Calculated properties

When the Mg<sub>Si</sub>-C<sub>i</sub> complex in 4H-SiC [P6<sub>3</sub>mc] (4H polytype, charge +1, spin 1/2, on the quasi-cubic site of Si, about Cs symmetry, nucleus: C with 1 C at 1.52 Å and 3 Si at 1.91 to 1.95 Å, 1.52 Å from the atom with the most spin) is calculated with PBEsol on HSE06 geometries, the ¹³C Fermi contact term a is 0.81 MHz, the b(¹³C) (where A∥ = a + 2b) is 7.26 MHz and the net spin within the atom's Voronoi cell is 0.074 electrons. When the Si<sub>C</sub>-V<sub>C</sub> complex in cubic diamond (C) (charge 0, spin 1, about D3d symmetry, nucleus: C with 4 C at 1.54 to 1.56 Å, 2.49 Å from the atom with the most spin, mean of 6 alike) is calculated with r2SCAN on HSE06 geometries (remark: in a test radical the isotropic part was over 25% off the all-electron value), the ¹³C Fermi contact term a is 4.17 MHz and the b(¹³C) (where A∥ = a + 2b) is 1.14 MHz.